{"compound": "gaseous SiF2(OSiMe3)⁺", "system": "singlet, rearranged, cation of: difluoro(trimethylsiloxo)silicon", "method": "ωB97X-D3(BJ)", "Hirshfeld (stockholder) charge of the central Si [e]": 0.62, "Hirshfeld net atomic charge on each fluorine [e]": -0.18}